Computed values

Within r2SCAN+D4, Cd2Si2As3P (space group C2) (remark: doubtful: it includes the strain energy of another functional's geometry) is found to have an alloy formation enthalpy from the I-42d parent compounds CdSiP2 and CdSiAs2 of 2.964 meV atom⁻¹.